Calculated properties

## a shorted capacitor of polar (Pca21) Hf0.5Zr0.5O2 (001) between Ti-ended TiN(111) electrodes, 8 cation planes thick, ordered alloy, rock-salt TiN strained to fit the film, abrupt single-domain model, polarization counted from cubic fluorite, with 1 O added for each outermost cation at its top interface, polarized toward the top interface
LDA on r2SCAN+rVV10 geometries results
remark: not checked against measurements; a band edge is near the Fermi level in r2SCAN+rVV10, so carriers may spill into the film; the reference film became distorted at an interface
shift of the top interface's electron barrier from the stoichiometric interface's: -0.17 eV

## short-circuited TiN(111)/wz-Al0.67Sc0.33N(0001)/TiN(111) heterostructure with each electrode terminated by its Ti plane, 8 cation planes thick, ordered alloy with zigzag chains of the rarer cation, rock-salt TiN strained to fit the film, abrupt single-domain model, with 2/3 N added for each outermost cation at its top interface, polarized away from the top interface
LDA on r2SCAN+rVV10 geometries results
remark: not checked against measurements; the electrode is strained by up to 5.6%; an electrode reconstructed
shift of the top interface's electron barrier from the stoichiometric interface's: 1.06 eV

## (001)-oriented polar orthorhombic Hf0.5Zr0.5O2 (space group Pca2_1) between short-circuited (110)-oriented tungsten electrodes, 8 cation planes thick, ordered alloy, bcc W strained to fit the film, abrupt single-domain model, polarization counted from cubic fluorite, with W in place of all the outermost cations and 1 O added for each outermost cation at its top interface, polarized toward the top interface
LDA on r2SCAN+rVV10 geometries results
remark: not checked against measurements
shift of the top interface's electron barrier from the stoichiometric interface's: -0.44 eV

## shorted MIM capacitor with a wurtzite Al0.67Sc0.33N(0001) dielectric and Pt(111) electrodes, 8 cation planes thick, ordered alloy with zigzag chains of the rarer cation, fcc Pt strained to fit the film, abrupt single-domain model, with 1/3 H added for each outermost cation at its top interface, polarized toward the top interface
PBEsol on r2SCAN+rVV10 geometries results
remark: not checked against measurements
shift of the top interface's electron barrier from the stoichiometric interface's: -0.07 eV

## (001)-oriented polar orthorhombic Hf0.5Zr0.5O2 (space group Pca2_1) between short-circuited (110)-oriented molybdenum electrodes, single-domain ordered alloy film of 8 cation planes, atomically sharp contacts to bcc molybdenum strained to match it, P with respect to cubic fluorite, 1/2 additional hydrogen per outermost cation at the upper contact, polarized toward the lower contact
r2SCAN+rVV10 results
remark: not checked against measurements
shift of the top interface's electron barrier from the stoichiometric interface's: -0.06 eV

## (111)-oriented polar orthorhombic Hf0.5Zr0.5O2 (space group Pca2_1) between short-circuited (0001)-oriented ruthenium electrodes, 6 cation planes thick, ordered alloy, hcp Ru strained to fit the film, abrupt single-domain model, polarization counted from cubic fluorite, with La in place of all the outermost cations and 1/2 O removed for each outermost cation at its top interface, polarized away from the top interface
PBEsol on r2SCAN+rVV10 geometries results
remark: not checked against measurements
shift of the top interface's electron barrier from the stoichiometric interface's: 0.62 eV

## short-circuited thin-film capacitor of (001)-oriented P4mm BaTiO3 contacted by the RuO2 planes of two SrRuO3(001) electrodes, 17 cation planes thick, ending in BaO, cubic perovskite SrRuO3 strained to fit the film, abrupt single-domain model, with Ca in place of all the outermost cations at its top interface, polarized toward the top interface
LDA on r2SCAN+rVV10 geometries results
remark: not checked against measurements; sensitive to spin; a band edge may be pinned at the Fermi level; sensitive to spin in the reference capacitor
shift of the top interface's electron barrier from the stoichiometric interface's: 0.06 eV

## short-circuited thin-film capacitor of (001)-oriented P4mm PbTiO3 contacted by the SrO planes of two SrRuO3(001) electrodes, 17 cation planes thick, ending in TiO2, cubic perovskite SrRuO3 strained to fit the film, abrupt single-domain model, with Zr in place of all the outermost cations at its top interface, polarized toward the top interface
RPBE on r2SCAN+rVV10 geometries results
remark: not checked against measurements; sensitive to spin; a band edge is near the Fermi level in r2SCAN+rVV10, so carriers may spill into the film; sensitive to spin in the reference capacitor; carriers spilled into the film in r2SCAN+rVV10, so barriers and fields reflect a pinned band edge, not the interface in the reference capacitor
shift of the top interface's electron barrier from the stoichiometric interface's: 0.18 eV

## a shorted capacitor of wurtzite Al0.67Sc0.33N (0001) between Al(111) electrodes, 8 cation planes thick, ordered alloy with zigzag chains of the rarer cation, fcc Al strained to fit the film, abrupt single-domain model, with 1/3 N removed for each outermost cation at its top interface, polarized away from the top interface
PBEsol on r2SCAN+rVV10 geometries results
remark: not checked against measurements; an electrode reconstructed in the reference capacitor
shift of the top interface's electron barrier from the stoichiometric interface's: -0.19 eV

## shorted MIM capacitor with a wurtzite Al0.67Sc0.33N(0001) dielectric and Mo(110) electrodes, 8 cation planes thick, ordered alloy with zigzag chains of the rarer cation, bcc Mo strained to fit the film, abrupt single-domain model, with 2/3 N added for each outermost cation at its top interface, polarized away from the top interface
r2SCAN+rVV10 results
remark: not checked against measurements; an electrode reconstructed
shift of the top interface's electron barrier from the stoichiometric interface's: 0.72 eV